MgO in P3m1
functional: revPBE0
theoretical lowest direct band-gap energy E$_{dir}$: 6.035 eV
lab value: MgO (rock salt, Fm-3m): band gap 7.7 eV

ScSb$_2$Se$_2$S$_2$Br in C2/m, +1% uniaxial strain along [010]
functional: r²SCAN+D3(BJ)
theoretical lowest direct band-gap energy E$_{dir}$: 1.611 eV

BaMgO2 in Pnma
functional: PBEsol
theoretical lowest direct band-gap energy E$_{dir}$: 3.308 eV

BiInCl$_6$ in P312
functional: LDA
theoretical lowest direct band-gap energy E$_{dir}$: 3.565 eV

In$_4$AsPSb$_2$ in I$\bar{4}$
functional: Hartree-Fock
theoretical lowest direct band-gap energy E$_{dir}$: 5.533 eV

alpha-lithium oxide, +0.5% uniaxial strain along [001]
functional: PBEsol+D3(BJ)
theoretical lowest direct band-gap energy E$_{dir}$: 5.508 eV

ordered Ba$_{0.5}$Ca$_{0.5}$F$_2$ in Cmc2$_1$
functional: HSE06
theoretical lowest direct band-gap energy E$_{dir}$: 8.466 eV

ordered Sc$_{0.5}$In$_{0.5}$N in P3m1, at 8 GPa
functional: HSE06
theoretical lowest direct band-gap energy E$_{dir}$: 2.678 eV

PtTl$_2$IBr$_5$ in I4mm
functional: DD-r²SCANH
theoretical lowest direct band-gap energy E$_{dir}$: 2.146 eV

ordered Ba$_{0.5}$Ca$_{0.5}$Te in R3m, on the lattice of BaSrTe2
functional: HSE06
theoretical lowest direct band-gap energy E$_{dir}$: 2.830 eV

PbZnK$_2$O$_4$ in P2/m, on the lattice of K2CdPbO4
functional: EV93
theoretical lowest direct band-gap energy E$_{dir}$: 1.285 eV

KBrI$_2$ in P6$_3$/mmc
functional: M08-SO
theoretical lowest direct band-gap energy E$_{dir}$: 4.607 eV